Computed values

TaNbTe8 (P422) by PBE => bulk modulus B 33 GPa
SnGe4 (Imm2) by MACE-MPA-0 (machine-learned potential) => bulk modulus B 61 GPa
YIn2Ga9N12 (P1) by PET-OMat-S (machine-learned potential) => bulk modulus B 146 GPa
In6Al2P6SbAs (Cm, #8) by PET-MAD-S 1.6 (machine-learned potential) => bulk modulus B 63 GPa
Mg4Zn3O7 (R3m, #160) by SevenNet-0 (machine-learned potential) => bulk modulus B 154 GPa
Si5Ge3 (P-43m, #215) by PBE => bulk modulus B 78 GPa
LaZn2Pt3 (Cmmm, #65) by SevenNet-l3i5 (machine-learned potential) => bulk modulus B 140 GPa
Au2Cu3Al5 (C2/m, #12) by SevenNet-0 (machine-learned potential) => bulk modulus B 119 GPa
NiSnSb2 (R3m, #160) by PBE => bulk modulus B 50 GPa
Sn2Ge4Se3Te3 (Cm, #8) by SevenNet-l3i5 (machine-learned potential) => bulk modulus B 31 GPa
Cu2InGaSe4 (I-42m, #121) by LDA => bulk modulus B 72 GPa
Au4Pb2AsP2Sb (Cm, #8) by PET-MAD-S 1.6 (machine-learned potential) => bulk modulus B 61 GPa
CdHg5Se5S (Pm) by SevenNet-0+D3(BJ) (machine-learned potential) => bulk modulus B 41 GPa
Mn4Pt5Ni7 (Cmm2) by PET-OMat-S (machine-learned potential) => bulk modulus B 167 GPa
diamond cubic Si by r2SCAN => bulk modulus B 96 GPa; vs experiment: bulk modulus 99 GPa (diamond)
InTe (Fm-3m, #225) by PBEsol => bulk modulus B 49 GPa; vs experiment: bulk modulus 69.7 GPa (6-coordinate)
InAlGa4As6 (P3m1, #156) by PET-MAD-S 1.6+D3(BJ) (machine-learned potential) => bulk modulus B 65 GPa
In2AlGaP3As (Cm) by PBE+D3(BJ)-ATM => bulk modulus B 71 GPa
W4S7Te (Cm, #8) by PET-MAD-S 1.6+D3(BJ) (machine-learned potential) => bulk modulus B 53 GPa
B3 AlAs by r2SCAN => bulk modulus B 77 GPa; vs experiment: bulk modulus 77 GPa (zincblende)
VMo3 (Cmmm, #65) by PET-OMAD-S (machine-learned potential) => bulk modulus B 239 GPa
InGa3As3Sb (Cm) by MACE-MPA-0 (machine-learned potential) => bulk modulus B 51 GPa
ZnCdHfSnO6 (R3) by MACE-MPA-0 (machine-learned potential) => bulk modulus B 171 GPa
Ca3GeS (Imma) by MACE-MPA-0 (machine-learned potential) => bulk modulus B 32 GPa